{"compound": "Pd diffusion in the Ir bulk", "method": "r²SCAN", "remark": "this method missed its lab check", "energy of Pd in the substitutional position above its ground-state configuration there [eV]": 0.00, "energy of the Pd_Ir–V_Ir pair relative to the most stable Pd state there [eV]": 1.56}